crystal & system & method & remark & activation energy of diffusion [eV] \\
\hline
excess boron atom in a-Ti$_{35}$Al$_{15}$N$_{50}$ & single cell, highest saddle of the easiest percolating path, neighbours N 1.36, Ti 2.14, Ti 2.21, Ti 2.40 Å, no ZPE & DFT-r2SCAN & not checked against measurements; the glass itself settled at a site, which makes this unsure; the glass itself settled at a saddle, which makes this unsure; a most stable site has a host atom moved to another place, and a lower one may have been missed; for H in metallic glasses such barriers are mostly above the measured ones; a learned potential made the glass & 3.30 \\
excess sulfur atom in a-Ti$_{37}$Al$_{27}$C$_{36}$ & mean across simulation boxes, uncorrected for zero-point motion & PBEsol on rescaled r2SCAN geometries & not checked against measurements; a site's energy may be too low, if the glass itself settled; a cell of the glass isn't fully settled; the settled glass's own saddles weren't calculated, which makes the barrier unsure; a most stable site has a host atom moved to another place, and a lower one may have been missed; the glass itself settled at a site, which makes this unsure; for H in metallic glasses such barriers are mostly above the measured ones; a learned potential made the glass & 2.14 \\
excess chlorine atom in a-Ru$_{70}$Ta$_{30}$ & in one cell, at the highest saddle of the easiest endless path, with nearby atoms Ru 2.22, Ta 2.30, Ta 2.42, Ru 2.44, Ru 2.61, Ta 2.77, Ta 2.79 Å away, without zero-point energy & DFT-r2SCAN & not checked against measurements; a most stable site has a host atom moved to another place, and a lower one may have been missed; for H in metallic glasses such barriers are mostly above the measured ones; a learned potential made the glass & 1.67 \\
excess bromine atom in a-TiSi & in one cell, at the highest saddle of the easiest endless path, with nearby atoms Ti 2.42, Ti 2.52, Ti 2.55, Si 2.56, Ti 2.56, Si 2.77, Ti 2.77 Å away, without zero-point energy & PBEsol on rescaled r2SCAN geometries & not checked against measurements; a site's energy may be too low, if the glass itself settled; a most stable site has a host atom moved to another place, and a lower one may have been missed; an unconverged hop may be higher; the chain of hops may not join up in DFT; for H in metallic glasses such barriers are mostly above the measured ones; a learned potential made the glass & 2.66 \\
excess boron atom in a-Ta$_4$N$_5$ & mean across simulation boxes, uncorrected for zero-point motion & RPBE on rescaled r2SCAN geometries & not checked against measurements; a most stable site has a host atom moved to another place, and a lower one may have been missed; the chain of hops may not join up in DFT; for H in metallic glasses such barriers are mostly above the measured ones; a learned potential made the glass & 2.78 \\
excess nitrogen atom in a-Ru$_{70}$Ta$_{30}$ & in one cell, at the highest saddle of the easiest endless path, with nearby atoms Ru 1.97, Ru 2.00, Ru 2.01, Ru 2.09, Ta 2.13, Ta 2.59 Å away, without zero-point energy & PBEsol on rescaled r2SCAN geometries & not checked against measurements; the glass itself settled at a site, which makes this unsure; a most stable site has a host atom moved to another place, and a lower one may have been missed; for H in metallic glasses such barriers are mostly above the measured ones; a learned potential made the glass & 1.33 \\
excess oxygen atom in a-Ti$_{42}$Si$_8$N$_{50}$ & mean across simulation boxes, uncorrected for zero-point motion & PBEsol on rescaled r2SCAN geometries & not checked against measurements; the glass itself settled at a site, which makes this unsure; a saddle's energy may be too low, if the glass itself settled; a most stable site has a host atom moved to another place, and a lower one may have been missed; for H in metallic glasses such barriers are mostly above the measured ones; a learned potential made the glass & 2.79 \\
excess carbon atom in a-Ta$_{50}$Si$_{20}$N$_{30}$ & mean across simulation boxes, uncorrected for zero-point motion & PBEsol on rescaled r2SCAN geometries & not checked against measurements; a cell of the glass isn't fully settled; the settled glass's own saddles weren't calculated, which makes the barrier unsure; a most stable site has a host atom moved to another place, and a lower one may have been missed; for H in metallic glasses such barriers are mostly above the measured ones; a learned potential made the glass & 2.60 \\
an extra O atom in amorphous Ir45Ta55 & in one cell, at the highest saddle of the easiest endless path, with nearby atoms Ta 1.96, Ta 2.00, Ta 2.01, Ir 2.19 Å away, without zero-point energy & PBEsol on rescaled r2SCAN geometries & not checked against measurements; the glass itself settled at a site, which makes this unsure; a most stable site has a host atom moved to another place, and a lower one may have been missed; for H in metallic glasses such barriers are mostly above the measured ones; a learned potential made the glass & 2.59 \\